Calculated properties

CdPb5S6 (space group Cmm2) / HSE06@PBE / theoretical VBM–CBM gap 0.62 eV
BaSrTi2O6 (space group P4/mmm), -0.5% biaxial strain in the (110) plane / r2SCAN / strain perpendicular to the (110) plane 0.293 %
ordered Hf₀.₅Zr₀.₅NbN₂ (space group No. 25) / r2SCAN / unit-cell edge length a 3.063 Å / lattice constant b 5.515 Å / unit-cell edge length c 5.309 Å / mass density 9.474 g/cm^3 / mean nearest-neighbour distance 2.232 Å / shortest Nb–neighbor distance in the first coordination shell 2.239 Å
Ga2PCl (space group P-6m2) / GLLB-SC / electron effective mass 0.55 m_0
NaLi₂F₃ (space group No. 71), at 3 GPa / PBEsol / d_max from Na to its first coordination shell 2.199 Å / ΔV/V_0 -4.405 %
CaTiS₃ (calcium titanium sulfide) (space group No. 99) / SevenNet-0 (machine-learned potential) (remark: without LO-TO splitting) / ω_max(Γ) 480 cm^-1
ordered AlP₀.₄As₀.₆ (space group No. 160), -0.5% biaxial strain in the (0001) plane / r2SCAN / electron effective mass 0.32 m_0
zinc-blende aluminium phosphide (space group No. 216), at 6 GPa / RPBE+D3 (remark: without LO-TO splitting) / ω_max(Γ) 468 cm^-1; vs experiment: AlP (zincblende, F-43m) at ambient pressure: zone-centre TO phonon = 439.4 cm⁻¹ (single crystal)
Sc2GaAlN4 (space group P3m1), at 3 GPa / PET-OMat-S (machine-learned potential) / atomic volume 12.7 A^3/atom
ordered Mg₀.₅Zn₀.₅Se (space group No. 156) / PET-OMat-S+D3(BJ) (machine-learned potential) / bulk modulus B_0 55 GPa
BaCoMn₂O₆ (space group No. 12) / PBE+U / unit-cell edge length a 20.73 Å / lattice constant b 3.976 Å / unit-cell edge length c 5.770 Å / angle β between the conventional lattice vectors a and c 98.00 degrees
MnNi6Pt (space group P4/mmm) / r2SCAN / magnetic moment per atom 0.30 μ_B/atom